Calculations on K3ZnMn2F9 (space group P-3m1) with HSE06 yield a computed band gap of 4.94 eV.

With r2SCAN, we obtain for Ti₃FeAl₃Ge₂ (space group P6̄2m) (remark: metallic, and in good metals electrons carry most of the heat) a bulk over shear modulus of 1.63, a longitudinal sound speed of 6.63 km/s, a transverse sound speed of 3.85 km/s, a mean sound speed of 4.27 km/s, a Debye temperature of 513 K and a minimum lattice thermal conductivity of 1.3 W/(m K).

With r2SCAN+rVV10, we obtain for KSnVSe4 (space group Pm) a field gradient Vzz (K) of -2.02 ×10²¹ V/m², a field gradient's asymmetry (K) of 0.67, a quadrupole coupling size (K) of 2.94 MHz, a highest NQR line (K) of 1.57 MHz, a field gradient Vzz (Sn) of 2.16 ×10²¹ V/m² and a field gradient's asymmetry (Sn) of 0.20.

With r2SCAN, we obtain for CuOsF₆ (space group R3̄) a nearest neighbours (Os–F) of 1.92 Å and a nearest neighbours (Cu–F) of 2.07 Å.